DFT results

At the r2SCAN level, Mg2CdZnS2O2 [Pm] (remark: doubtful: it includes the strain energy of another functional's geometry) shows a ΔH_mix relative to Mg2CdZnO4 (Pm) and Mg2CdZnS4 (Pm) of 51.61 meV atom⁻¹.

According to r2SCAN, Mg2CdZnSO3 [Pm, no. 6] (remark: doubtful: it includes the strain energy of another functional's geometry) has a ΔH_mix relative to Mg2CdZnO4 (Pm) and Mg2CdZnS4 (Pm) of 23.40 meV atom⁻¹.